First-principles data

RuTi (Pm-3m, cubic), vacancy-mediated rhodium diffusion, starting from an Rh_Ti–V_Ti pair, whose minimum-energy arrangement puts Rh on the Ru sublattice
functional: r2SCAN
remark: not checked against measurements; the host rearranges differently round the pair and the lone vacancy
impurity–vacancy binding energy (positive if attractive): 0.05 eV

IrAl (Pm-3m, cubic), vacancy-mediated cadmium diffusion, replacing aluminum, with an aluminum-site vacancy as its partner
functional: r2SCAN
remark: not checked against measurements; the ideal crystal is unstable in this method
impurity–vacancy binding energy (positive if attractive): -0.14 eV

Ta2C (P-3m1), Mg migration by the vacancy mechanism, on Ta's site, paired with a vacancy of Ta
functional: PBEsol on r2SCAN geometries
remark: not checked against measurements
impurity–vacancy binding energy (positive if attractive): 0.88 eV

RuSi (Pm-3m, cubic), vacancy-mediated platinum diffusion, replacing ruthenium, with a ruthenium-site vacancy as its partner
functional: RPBE on r2SCAN geometries
remark: not checked against measurements; may not be converged with the cell's size
impurity–vacancy binding energy (positive if attractive): 0.36 eV

TiSi (Pnma, orthorhombic), vacancy-mediated rhodium diffusion, Ti-site substitution plus Ti vacancy, b < c < a cell convention
functional: RPBE on r2SCAN geometries
remark: not checked against measurements
impurity–vacancy binding energy (positive if attractive): 0.44 eV

ScAl (Pm-3m, cubic), vacancy-mediated osmium diffusion, replacing aluminum, with an aluminum-site vacancy as its partner
functional: r2SCAN
remark: not checked against measurements
impurity–vacancy binding energy (positive if attractive): 0.16 eV

Ru2Al3 (I4/mmm, tetragonal), vacancy-mediated molybdenum diffusion, replacing aluminum, with an aluminum-site vacancy as its partner
functional: PBEsol on r2SCAN geometries
remark: not checked against measurements
impurity–vacancy binding energy (positive if attractive): 0.22 eV

Ti2AlC (P63/mmc, hexagonal), vacancy-mediated calcium diffusion, replacing aluminum, with an aluminum-site vacancy as its partner
functional: PBEsol on r2SCAN geometries
remark: not checked against measurements; a structure wasn't relaxed in its final electronic state
impurity–vacancy binding energy (positive if attractive): 0.01 eV

WSi2 (I4/mmm, tetragonal), vacancy-mediated cadmium diffusion, replacing silicon, with a silicon-site vacancy as its partner
functional: PBEsol on r2SCAN geometries
remark: not checked against measurements; may not be converged with the cell's size
impurity–vacancy binding energy (positive if attractive): -0.03 eV

Ni2Si (Pnma, orthorhombic), vacancy-mediated molybdenum diffusion, substitutional on the Ni site, paired with a Ni vacancy, b < a < c setting
functional: optB86b-vdW on r2SCAN geometries
remark: not checked against measurements
impurity–vacancy binding energy (positive if attractive): 0.14 eV

Mo2C (Pbcn), Cr migration by the vacancy mechanism, on Mo's site, paired with a vacancy of Mo, axes a < c < b
functional: r2SCAN
remark: not checked against measurements
impurity–vacancy binding energy (positive if attractive): 0.16 eV

ZrB2 (P6/mmm), Ga migration by the vacancy mechanism, on Zr's site, paired with a vacancy of Zr
functional: optB86b-vdW on r2SCAN geometries
remark: not checked against measurements; may not be converged with the cell's size
impurity–vacancy binding energy (positive if attractive): 0.35 eV

AuAl2 (Fm-3m), Mo migration by the vacancy mechanism, on Al's site, paired with a vacancy of Al
functional: PBEsol on r2SCAN geometries
remark: not checked against measurements; may not be converged with the cell's size; a moment differs between the k-meshes
impurity–vacancy binding energy (positive if attractive): 1.21 eV

TiSi2 (Cmcm, orthorhombic), vacancy-mediated rhodium diffusion, substituting for Si, with an Si vacancy partner, cell setting a < c < b
functional: optB86b-vdW on r2SCAN geometries
remark: not checked against measurements
impurity–vacancy binding energy (positive if attractive): -0.18 eV

Ti5Si3 (P63/mcm, hexagonal), vacancy-mediated calcium diffusion, replacing titanium, with a titanium-site vacancy as its partner
functional: r2SCAN
remark: not checked against measurements
impurity–vacancy binding energy (positive if attractive): 0.14 eV

W2C (P-31m, trigonal), vacancy-mediated rhenium diffusion, replacing tungsten, with a tungsten-site vacancy as its partner
functional: optB86b-vdW on r2SCAN geometries
remark: not checked against measurements
impurity–vacancy binding energy (positive if attractive): 0.23 eV